Calculated properties

orthorhombic inverse perovskite Sr<sub>3</sub>SiO (under biaxial strain of +2.4% in the (001) plane) was studied in MACE-MPA-0 (machine-learned potential), where its E<sub>strained</sub> − E<sub>unstrained</sub> equals 7.982 meV atom⁻¹ and its average in-plane stress (σ<sub>xx</sub> + σ<sub>yy</sub>)/2 (tensile > 0) equals 1.959 GPa.
the strontium magnesium niobium oxide Sr<sub>2</sub>MgNbO<sub>6</sub> (space group No. 12) (under biaxial strain of -1.5% in the (001) plane) was studied in r²SCAN, where its longest center-to-vertex distance in the Nb coordination polyhedron equals 1.969 Å and its strain perpendicular to the (001) plane equals 1.163 %.
cubic VC was studied in HSE (remark: doubtful: it includes the strain energy of another functional's geometry), where its formation enthalpy equals -0.57 eV per atom. Experimentally, it has a formation enthalpy of -102.6 kJ/mol (298 K).
Within HSE, Hf<sub>4</sub>PdPtNi<sub>2</sub>Si<sub>4</sub> (space group No. 6) is found to have a calculated E<sub>gap</sub> of 0.86 eV.